First-principles data

(101) surface of α-cristobalite SiO2 with a single-silanol density of 4.9 nm⁻², C atom (in C6H15HfN2; bonded to 3 H and N; one of 2 alike) of the adsorbed product of the step O-Hf(NEtMe)3* → O-Hf(NEtMe)(NMeCHMe)* + HNEtMe (earlier: Hf(NEtMe)4 binds at O-H and loses NEtMe as HNEtMe), surface concentration Γ = 0.61 nm⁻² | HSE06 ΔSCF on r2SCAN+rVV10 geometries (remark: not checked against measurements; the product may have lower forms) | binding-energy offset of the C 1s photoemission line from that of C bonded to one N and 3 H in Hf(NMeEt)4 gas: -0.24 eV
hydroxylated α-Al2O3(0001), with 15.3 bridging OH per nm², C atom (bonded to H, O and 2 C; C-O 1.41 Å, C-C 1.52 Å) of intact adsorbed Ti(OiPr)4, coverage 0.73 per nm² | r2SCAN ΔSCF on r2SCAN+rVV10 geometries (remark: not checked against measurements) | core-level C 1s binding-energy shift (relative to C bonded to H, O and 2 C in gaseous Ti(OiPr)4): -0.15 eV | initial-state part of the C 1s shift (relative to C bonded to H, O and 2 C in gaseous Ti(OiPr)4): 0.54 eV | final-state (screening) part of the C 1s shift (relative to C bonded to H, O and 2 C in gaseous Ti(OiPr)4): -0.69 eV
amorphous HfO2 with 6.7 OH groups/nm², C atom (bonded to 3 H and Si; one of 3 alike) of intact adsorbed SiMe3(NMe2), surface concentration Γ = 0.84 nm⁻² | HSE06 ΔSCF on r2SCAN+rVV10 geometries (remark: not checked against measurements; one small patch, and a learned potential made the glass) | C 1s core-level shift relative to C bonded to 3 H and one Si in gas-phase SiMe3(NMe2): -0.62 eV
Ru(0001)-p(2×2)-O (θ = 1/4, hcp sites), C atom (bonded to O and Ru, and to 3 Ru of the surface; one of 3 alike) of intact adsorbed tricarbonyl(1,3-cyclohexadiene)ruthenium, surface concentration Γ = 0.99 nm⁻² | RPBE ΔSCF on r2SCAN+rVV10 geometries (remark: not checked against measurements) | core-level C 1s binding-energy shift (relative to C bonded to O and Ru in gaseous Ru(chd)(CO)3, after adding the adsorbate-free surface's work function): -2.23 eV